DFT results

| crystal | system | theory | remark | isotropic ¹³C hyperfine coupling a [MHz] | axial ¹³C hyperfine coupling b (A∥ = a + 2b) [MHz] |
|---|---|---|---|---|---|
| diamond (C) | substitutional Be dopant paired with a substitutional B dopant, charge 0, spin 1/2, about Cs symmetry, nucleus: C with 3 C at 1.50 to 1.52 Å and 1 Be at 1.68 Å, with the most spin | r²SCAN on HSE06 geometries | probably depends on the cell's size; in a test radical the isotropic part was over 25% off the all-electron value | 40.0 | 23.9 |
| 4H-SiC | substitutional Ag on the Si site, 4H polytype, charge +1, spin 1, on the hexagonal site of Si, about C1 symmetry, nucleus: C with 3 Si at 1.85 to 1.89 Å and 1 Ag at 2.12 Å, 3.51 Å from the atom with the most spin | r²SCAN on HSE06 geometries | in a test radical the isotropic part was over 25% off the all-electron value | 21.5 | 12.4 |